Computed values

Task: estimate the rev-vdW-DF2 result for the bond scission of adsorbed CH3C(C)CH2 that gives CH3C(C)CH* and H* on rhodium (111) (remark: this method missed its lab check).
Answer: activation energy from the adsorbed reactant 0.52 eV